Calculated properties

- α-lithium metaborate, N substituting for O (N_O) (4-fold site), sublattice concentration 1/16: DFT (LDA) (remark: doubtful: it includes the strain energy of another functional's geometry) substitution energy 5.64 eV
- MoSi2-type CuHf2, Ti substituting for Hf (Ti_Hf), sublattice concentration 1/18: PET-OMat-S (machine-learned potential) substitution energy 0.19 eV
- palladium cobalt silicide PdCoSi4 [P4/mmm], Fe substituting for Pd (Fe_Pd), sublattice concentration 1/4: DFT-PBEsol substitution energy -0.32 eV
- tin germanide SnGe2 [P3m1], B substituting for Ge (B_Ge) (next to 4 Ge), sublattice concentration 1/16: DFT-r2SCAN substitution energy 1.52 eV
- palladium silicide [I4/mmm], Cd substituting for Pd (Cd_Pd), +1.5% biaxial strain in the (001) plane, 1/16 doping: PET-MAD-S 1.6 (machine-learned potential) substitution energy 2.14 eV
- H4NF [P63mc], S substituting for N, 1 in 6: DFT (LDA) (remark: doubtful) substitution energy 5.05 eV
- ordered Ge0.2Si0.8C [P3m1], Al substituting for Si (Al_Si) (site 2 of 4), sublattice concentration 1/16: DFT-PBE substitution energy 1.46 eV
- Ca2NiH4 [Cmmm], Li substituting for Ca, 1 in 8: DFT-PBE (remark: doubtful: it includes the strain energy of another functional's geometry) substitution energy 0.69 eV
- cesium iron sulfide CsFeS2 [Imm2], N substituting for S (N_S) (6-fold site), sublattice concentration 1/16: vdW-DF-C09 (remark: doubtful: it includes the strain energy of another functional's geometry) substitution energy 1.51 eV
- Na2SiO3 [Cmc21], N substituting for O (4-fold site), 1 in 18: DFT (LDA) substitution energy 5.22 eV
- hexagonal CsMgCl3 [P63/mmc], Ba substituting for Cs, 1 in 6: DFT-PBE substitution energy 1.77 eV
- NiAs-type NiBi [P63/mmc], Pb substituting for Bi, 1 in 16: LAK (remark: doubtful: it includes the strain energy of another functional's geometry) substitution energy 0.00 eV
- Sn4S3Se5 [Pm], P substituting for S (site 1 of 3), 1 in 6: SevenNet-l3i5+D3(BJ) (machine-learned potential) substitution energy 1.52 eV
- Cd2ZnS3 [P3m1], Hg substituting for Cd (site 1 of 2), 1 in 8: PET-OMat-S (machine-learned potential) substitution energy 1.07 eV
- strontium copper arsenide SrCu4As2 [R-3m], Se substituting for As (Se_As), sublattice concentration 1/8: PET-MAD-S 1.6 (machine-learned potential) substitution energy -0.24 eV
- calcium tin fluoride CaSnF6 [R-3], Ga substituting for Sn (Ga_Sn), sublattice concentration 1/4: DFT-PBE (remark: doubtful) substitution energy 3.03 eV